DFT results

r²SCAN predicts that hexagonal Nd2OSeF2 [P6_3/m] has a first-neighbor distance r(Nd–O) of 2.35 Å, a first-neighbor distance r(Nd–F) of 2.44 Å and a first-neighbor distance r(Nd–Se) of 3.12 Å.
HSE gives triclinic YPdF5 [P-1] a theoretical min. direct gap of 3.85 eV and a theoretical electronic band gap E_g with SOC included of 3.71 eV.
r²SCAN predicts that hexagonal La3Mg3AuTl2 [P-62m] has a ħω_p of 2.41 eV, a root-mean-square Fermi velocity of 2.49 ×10⁵ m/s, a ρλ of 25.4 ×10⁻¹⁶ Ω m², a ħω_p,min of 1.76 eV, a largest intraband plasma frequency of 3.35 eV and a resistivity–mean free path product along the best axis of 15.2 ×10⁻¹⁶ Ω m².
r2SCAN+U gives monoclinic Tl5Ce2F12 [C2/m] a mean Bader atomic volume of thallium of 31.5 Å3, a mean Bader atomic volume of cerium of 15.3 Å3 and a mean Bader atomic volume of fluorine of 15.6 Å3.
r2SCAN+rVV10 predicts that monoclinic Ba6N3Te [P2_1/m] has a first-neighbor distance r(Ba–N) of 2.46 Å and a first-neighbor distance r(Ba–Te) of 3.44 Å.
r²SCAN gives cubic HfTa3C4 [Pm-3m] (remark: metallic, and in good metals electrons carry most of the heat) an electronic thermal conductivity LσT at room temperature (Wiedemann–Franz) of 37 W/m-K, a ratio of bulk modulus to shear modulus of 1.39, a longitudinal sound velocity of 6.65 km/s, a v_t of 4.03 km/s, an average sound velocity of 4.45 km/s, a θ_Debye of 589 K and a minimum lattice contribution to the thermal conductivity of 1.6 W/m-K.
r²SCAN gives Ta2Co3Ru [P63/mmc] a DOS at E_F of 1.19 per eV per atom.
r²SCAN gives orthorhombic Sr2ZnGa5 [Cmcm] a zinc electric field gradient (V_zz) of 7.77 ×10²¹ V/m², an asymmetry parameter of the electric field gradient at Zn of 0.57, a Zn NQCC (absolute value) of 22.9 MHz and a maximum zinc nuclear quadrupole resonance (NQR) frequency of 6.51 MHz.
r²SCAN predicts that orthorhombic ScNi5Si2 [Immm] has a width of the hyperbolic region of 0.00 eV and a ⟨ε_2^inter⟩ (800–2500 nm) of 48.
r2SCAN shifted to the HSE06 gap gives orthorhombic Y3MnS6 [Cmc2_1] a theoretical E_onset − E_g of 0.04 eV, a direct absorption onset at α = 10 μm⁻¹ of 1.43 eV, an α_dir(589 nm) of 12 per μm and an ideal solar conversion efficiency of a 0.5 micron thick PV cell without phonon-assisted absorption of 24.7 %.
r²SCAN gives Y6SnS4 [Cmcm] a mean Bader atomic volume of yttrium of 17.5 Å3, a mean Bader atomic volume of tin of 43.8 Å3 and a mean Bader atomic volume of sulfur of 27.3 Å3.
r²SCAN predicts that elpasolite dipotassium sodium hexafluoroaluminate has a ratio of bulk modulus to shear modulus of 1.61, a longitudinal sound velocity of 5.71 km/s, a v_t of 3.33 km/s, an average sound velocity of 3.69 km/s, a θ_Debye of 465 K and a minimum lattice contribution to the thermal conductivity of 1.2 W/m-K.